Calculated properties

Task: estimate the r²SCAN+rVV10 result for PCl4 (space group Cm).
Answer: calculated band gap E$_g$ 2.73 eV

Task: estimate the r²SCAN result for rhombohedral CsRb$_2$Au$_3$As$_2$ (space group R-3m).
Answer: ε$_∞$ (r2SCAN) 7.27

Q: What does r²SCAN give for tetragonal Y$_3$Co$_2$B$_2$N$_3$ (space group I4/mmm)?
A: The formation energy is -0.94 eV atom⁻¹.

Task: estimate the r²SCAN result for orthorhombic Sc$_3$Ni$_7$Si$_5$ (space group Fmm2).
Answer: bulk modulus B 157 GPa

Q: What does HSE06 give for monoclinic Zr$_3$I$_5$Cl (space group C2/m)?
A: The calculated E$_g$^dir is 0.77 eV.

Task: estimate the r²SCAN result for hexagonal Sc$_3$FeAl$_3$Si$_2$ (space group P-62m).
Answer: calculated band gap E$_g$ 0.00 eV

Q: What does r²SCAN+D4 give for HBrO3 (space group Cc)?
A: The calculated density is 3.34 g/cm^3 and the energy above the convex hull of competing phases is 244 meV/atom.

Q: What does r²SCAN+U give for Rb3Mn3O2F8 (space group Amm2)?
A: The calculated E$_g$^dir is 1.15 eV.

Q: What does HSE06 give for trigonal BaSr$_2$MgSi$_2$O$_8$ (space group P-3m1)?
A: The formation energy is -3.09 eV atom⁻¹.

Task: estimate the r²SCAN+rVV10 result for monoclinic Li$_3$CrI$_4$Br$_2$ (space group C2) (remark: the magnetic order is undecided).
Answer: max. atomic moment 2.96 μ_B, saturation magnetization 0.12 T and energy of the lowest non-ferromagnetic order relative to the ferromagnetic state 0.0 meV per magnetic atom

Q: What does r²SCAN give for TiTaCN (space group R-3m)?
A: The mean atomic volume is 10.4 A^3/atom.

Task: estimate the HSE06 result for CsNaTe (space group P4/nmm).
Answer: magnetic moment per atom 0.00 Bohr magnetons per atom

Task: estimate the PBE0 result for trigonal Ca$_6$Zr$_5$TiF$_{36}$ (space group P-3m1).
Answer: calculated band gap E$_g$ 7.99 eV

Q: What does r²SCAN+rVV10 give for monoclinic ThCl$_2$F$_2$ (space group C2/m)?
A: The calculated band gap E$_g$ is 4.39 eV.

Q: What does r²SCAN give for rhombohedral Li$_2$AuCl (space group R-3m)?
A: The magnetic moment per atom is 0.00 Bohr magnetons per atom.

Q: What does r²SCAN+rVV10 give for rhombohedral Na$_2$WTcO$_6$ (space group R3)?
A: The formation energy is -2.09 eV atom⁻¹.